{"formula": "RuO2", "sg": "P4_2/mnm, no. 136", "xc": "r²SCAN", "density of states within about 0.2 eV of the Fermi level [states/eV per atom]": 0.506}
{"formula": "Ni2Cu2Al", "sg": "I4/mmm", "case": "-1% biaxial strain in the (001) plane", "xc": "OFR2", "density of states within about 0.2 eV of the Fermi level [states/eV per atom]": 0.423}
{"formula": "CaNi2LiZn2", "sg": "P-3m1", "xc": "PBEsol", "density of states within about 0.2 eV of the Fermi level [states/eV per atom]": 0.472}
{"formula": "WMo8", "sg": "I4/mmm", "case": "+2.4% biaxial strain in the (100) plane", "xc": "vdW-DF-cx", "density of states within about 0.2 eV of the Fermi level [states/eV per atom]": 0.639}
{"formula": "W2Mo3N5", "sg": "P-6m2, no. 187", "xc": "r²SCAN", "density of states within about 0.2 eV of the Fermi level [states/eV per atom]": 0.568}
{"formula": "TiVNi", "sg": "I4mm", "xc": "r²SCAN", "density of states within about 0.2 eV of the Fermi level [states/eV per atom]": 1.024, "mean Fermi velocity [10⁵ m/s]": 2.426, "Drude plasma energy (mean over directions) [eV]": 4.215, "Drude plasma energy (in the basal plane) [eV]": 3.983, "Drude plasma energy (along c) [eV]": 4.644, "resistivity times mean free path, ρλ (mean over directions) [10⁻¹⁶ Ω m²]": 8.853}
{"formula": "CuPt-ordered Ga2AsSb", "sg": "R3m, no. 160", "case": "+3% biaxial strain in the (0001) plane", "xc": "PBEsol", "density of states within about 0.2 eV of the Fermi level [states/eV per atom]": 0.052, "energy relative to the unstrained cell [meV/atom]": 17.38, "mean in-plane stress, positive in tension [GPa]": 3.417}
{"formula": "Y3PSe2", "sg": "P-3m1, no. 164", "xc": "MS2", "density of states within about 0.2 eV of the Fermi level [states/eV per atom]": 0.393}
{"formula": "ZrNi3B", "sg": "Pm-3m, no. 221", "xc": "r²SCAN", "density of states within about 0.2 eV of the Fermi level [states/eV per atom]": 0.879}
{"formula": "ThSiSe", "sg": "I4/mmm", "case": "+4.5% shear strain between [110] and [001]", "xc": "HSE12s", "density of states within about 0.2 eV of the Fermi level [states/eV per atom]": 0.081, "energy relative to the unstrained cell [meV/atom]": 9.488, "shear stress [GPa]": 2.895}
{"formula": "Ti4MoPd3", "sg": "P4/mmm, no. 123", "xc": "LDA", "density of states within about 0.2 eV of the Fermi level [states/eV per atom]": 1.226}
{"formula": "Au2ZnSnSTe3", "sg": "Cm, no. 8", "xc": "r²SCAN", "density of states within about 0.2 eV of the Fermi level [states/eV per atom]": 0.087}